DFT results

We ran r2SCAN on Zn8Au5Rh (space group No. 82) and found that its mean Bader basin volume (Rh) is 18.9 Å³, its mean Bader basin volume (Au) is 21.8 Å³ and its mean Bader basin volume (Zn) is 12.2 Å³. We ran r2SCAN on InCu2Ca2 (space group No. 71) and found that its mean Bader basin volume (Ca) is 15.1 Å³, its mean Bader basin volume (Cu) is 23.6 Å³ and its mean Bader basin volume (In) is 34.0 Å³. We ran r2SCAN on Al2Pd3Sr3 (space group No. 62) and found that its mean Bader basin volume (Sr) is 21.1 Å³, its mean Bader basin volume (Pd) is 35.9 Å³ and its mean Bader basin volume (Al) is 14.9 Å³. When ScZr2Ni3Al3 (space group Amm2) is calculated with r2SCAN, the mean Bader basin volume (Sc) is 10.9 Å³, the mean Bader basin volume (Zr) is 14.4 Å³, the mean Bader basin volume (Ni) is 22.6 Å³ and the mean Bader basin volume (Al) is 11.6 Å³. We ran r2SCAN on Ir4Er5Si10 (space group No. 127) and found that its mean Bader basin volume (Er) is 14.9 Å³, its mean Bader basin volume (Ir) is 23.8 Å³ and its mean Bader basin volume (Si) is 16.2 Å³. We ran r2SCAN on Rb4PbO4 (space group P-1) and found that its mean Bader basin volume (Rb) is 27.2 Å³, its mean Bader basin volume (Pb) is 20.4 Å³ and its mean Bader basin volume (O) is 19.8 Å³. When Bi2CrY6 (space group No. 189) is calculated with r2SCAN+rVV10, the mean Bader basin volume (Y) is 21.5 Å³, the mean Bader basin volume (Cr) is 41.5 Å³ and the mean Bader basin volume (Bi) is 45.3 Å³. When ScWRh6 (space group P4/mmm) is calculated with r2SCAN, the mean Bader basin volume (Sc) is 9.2 Å³, the mean Bader basin volume (W) is 13.1 Å³ and the mean Bader basin volume (Rh) is 15.5 Å³.